Computed values

CdZnS2 (P-4m2) by r2SCAN+rVV10 → shear modulus 23 GPa, Young's modulus 63 GPa